DFT results

| crystal | symmetry | case | method | remark | result |
|---|---|---|---|---|---|
| (Mg, Ti)-codoped w-AlN with Mg on 16.7% and Ti on 16.7% of cation sites | - | (0001) monodomain film, in-plane biaxial strain +1%, a single quasi-random Al$_{32}$Mg$_8$Ti$_8$N$_{48}$ configuration | PBEsol | not checked against measurements | piezoelectric tensor component e$_{33}$ 2.34 C/m2; piezoelectric tensor component e$_{31}$ -0.59 C/m2; piezoelectric tensor component e$_{15}$ -0.19 C/m2; e$_{31}$,f -1.95 C/m2 |
| Al(CH3)3 on H-capped Ge(111) (one H per top Ge) | - | molecular adsorption, coverage 0.80 nm⁻² | r2SCAN+rVV10 | not checked against measurements; counts from the monomer, though the vapour can be largely dimers | energy of adsorption, negative when adsorption is favorable -0.45 eV |
| Si dangling bond (backed by two O and one Si) with added H near the interface of SiO2 on Si(110) | - | 1.4 Å into the a-SiO$_2$ from interface 1 | HSE06 | one site in one model; a lower structure may be missing; this method missed its lab check | binding energy (positive = bound) relative to interstitial H located 7.7 Å into the Si, with the Fermi level at the Si valence band maximum 1.80 eV; binding energy E$_B$ (reference: H interstitial 7.7 Å into the Si, E$_F$ = (E$_C$ + E$_V$)/2 in Si, positive means bound) 2.93 eV; energy cost of moving the bound H to an interstitial site 7.7 Å into the Si when the Fermi level lies at the Si conduction band minimum (CBM) 2.87 eV |
| zinc-blende GeSi | F-43m | Be on Si's site, ordered model, charge -2 | r2SCAN | - | off-center displacement of Be 0.00 Å |
| alpha-aluminum oxide | - | $\mathrm{Co_{Al}}$, optimal growth conditions for doping, Co at -1.77 eV and Al at -6.62 eV on a chemical-potential scale where the pure elements are 0 | r2SCAN with HSE06 band edges | not checked against measurements | formation energy in the +2 charge state with the Fermi level at the valence band maximum -1.73 eV; formation energy in the +1 charge state with the Fermi level at the valence band maximum -1.27 eV; formation energy in the 0 charge state with the Fermi level at the valence band maximum 0.34 eV; formation energy in the -1 charge state with the Fermi level at the valence band maximum 4.32 eV; formation energy in the -2 charge state with the Fermi level at the valence band maximum 11.09 eV; formation energy for E$_F$ in the middle of the band gap 0.27 eV |
| H$_2$O on a suspended single layer of MoSe$_2$ | - | molecular adsorption, coverage 0.66 nm⁻² | r2SCAN+rVV10 | - | slab deformation energy 0.00 eV; E(adsorbate in adsorbed geometry) − E(relaxed free adsorbate) 0.00 eV; interaction energy of the deformed adsorbate and surface -0.15 eV; dispersion component of the adsorption energy from the nonlocal correlation functional -0.07 eV; ZPE change on adsorption 0.02 eV; harmonic wavenumber of the highest-frequency adsorbate mode 3872 cm^-1 |
| a-InGaZnO$_4$ | - | In atom (bonded to 5 O; to 4 O without the defect; 2.68 Å from the defect) at interstitial H (charge -1; as a hydroxyl; nearest metals In at 2.6 Å, Zn at 2.6 Å, Ga at 2.7 Å, In at 2.7 Å and In at 2.7 Å) | HSE06 on r2SCAN geometries | such values missed their lab check, which had only other elements; a learned potential made the glass; metals trap two of the electrons, and in HSE06 such forms are almost never as stable as charge +1; the sign means little, as η is near 1 | C_Q (e²qQ/h) of ¹¹⁵In 245 MHz |
| α-cristobalite SiO$_2$(101) surface with a single-silanol density of 4.9 nm⁻² | - | reaction O-SiPh(OMe)2* + H2O → O-Si(OH)(OMe)2* + C6H6 (co-reactant's ligand exchange; following O-H* + SiPh(OMe)3 → O-SiPh(OMe)2* + MeOH; the grafted Si is bonded to one O of the surface), surface supercell of 1.63 nm² | transition-state theory on r2SCAN+rVV10 | this method missed its lab check on barriers | log10(k/s⁻¹) from the adsorbed state at 300 °C -4.4; log10(k/s⁻¹) from the adsorbed state at 400 °C -1.9 |
| intermediate in the gas-phase ligand-exchange reaction TiBr$_4$ + AlI$_3$ → TiBr$_3$I + AlBrI$_2$ | - | on the singlet surface, new bonds made with the old ones still present | ωB97M-V//ωB97X-D3(BJ) | not checked against measurements | H(298 K) − ΣH(free reactants, 298 K) -38.6 kJ/mol |
| a-HfF$_4$ | - | ligand transfer F* + Hacac → acac* + HF, which hands acac to a top Hf atom (originally bonded to 6 F), cell area 1.39 nm² | RPBE//r2SCAN+rVV10 | not checked against measurements; one site of one small amorphous model | adsorption energy E$_{ads}$ prior to reaction, with negative values for exothermic adsorption -0.48 eV; reaction energy at infinite separation of both reactants and products 0.00 eV; energy of reaction from the isolated reactants to the adsorbed products, without desorption 0.38 eV; energy to desorb the gaseous product -0.38 eV; energy change of reaction at infinite separation of reactants and products, using the lowest-energy form of the surface found -0.19 eV |
| polar orthorhombic (Pca21) ZrO2 with N on 1.56% of the anion sites and F on 1.56% of the anion sites | - | fully relaxed Zr$_{32}$O$_{62}$NF supercell | r2SCAN | not checked against measurements | unit-cell edge length a 5.287 Å; lattice constant b 5.076 Å; lattice constant c 5.105 Å |
| β-Si$_3$N$_4$ (0001) slab with 6.0 surface NH$_2$ and 6.0 surface NH per square nanometer | - | etch step (*N)SiF3 + HCOOH(g) → *NH + SiF3(OCHO)(g) (HCOOH breaking the last Si-N back bond; once the site has reacted with 2 HF), cell area 1.50 nm² | transition-state theory on r2SCAN+rVV10 | this method missed its lab check on barriers | lg(r/s⁻¹) per free surface site at 250 °C, starting from the gas at a pressure of 1 Torr -1.1; lg(r/s⁻¹) per free surface site at 600 °C, starting from the gas at a pressure of 1 Torr -0.5; log10(k/s⁻¹) from the adsorbed state at 25 °C -3.1; log10(k/s⁻¹) from the adsorbed state at 250 °C 3.0; log10(k/s⁻¹) from the adsorbed state at 600 °C 6.2 |
| CH$_3$CCH adsorbate on the Al/Ni-terminated NiAl(110) facet | - | - | rev-vdW-DF2 | this method missed its lab check on binding energies | adsorption free energy in the harmonic approximation at 200 °C and 10 Pa -0.71 eV; adsorption free energy in the harmonic approximation at 300 °C and 10 Pa -0.44 eV; adsorption free energy in the harmonic approximation at 400 °C and 10 Pa -0.18 eV |
| a parallel bilayer of InSe sliding from AbbA BccB to AbbA CaaC stacking | - | at -2% biaxial strain, sites lettered from the bottom, anions in capitals | rev-vdW-DF2 | not checked against measurements; sensitive to the choice of valence shells | interlayer binding energy 15.93 meV/Å^2; interlayer slip barrier 17.28 meV per unit cell; interlayer sliding barrier per unit area 1.276 meV/Å^2; critical shear stress for interlayer sliding 280 MPa |
| the reaction CHCHCCHO* → CHCHCCH* + O* on Cu(111) | - | - | r2SCAN+rVV10//rev-vdW-DF2 | the same calculation in rev-vdW-DF2 missed its lab check | energy barrier for the surface reaction from the adsorbed initial state 2.00 eV |
| reaction Ru(cymene)(chd)* → Ru(chd)* + cymene* on Ru(0001) precovered with 10.1 H per nm² | - | 1.59 nm² cell, chd: 1,3-cyclohexadiene, cymene: p-cymene | harmonic transition-state theory on r2SCAN+rVV10//rev-vdW-DF2 | the same calculation in rev-vdW-DF2 missed its lab check on clean surfaces' barriers; the search may have missed a lower arrangement of the layer; the path may rise further; any barrier to entering the layer is left out; only an estimate, as no saddle converged; may be too fast, as any rise to the separated fragments isn't counted | log10 γ (reaction probability per gas-phase collision with the surface, no blocking by the layer, 300 °C) 0.0 |